* trigonal MgSr3Sb2O9 (P-3m1, No. 164), 121Sb Mössbauer spectrum: DFT-r2SCAN isomer shift (IS) at the Sb site relative to InSb 8.59 mm/s, Sb quadrupole coupling constant -2.27 mm/s, electric field gradient (EFG) Vzz at antimony nuclei 5.18 ×10²¹ V/m², EFG asymmetry (Sb) 0.00